According to EAM (force field), Al2AuTi3 (Cmmm, no. 65) has a lowest optical phonon at the zone centre (negative if imaginary) of 97.87 cm⁻¹.

According to WC, NiRbCsCl5 (Imm2, no. 44) has a calculated band gap of 0.5 eV.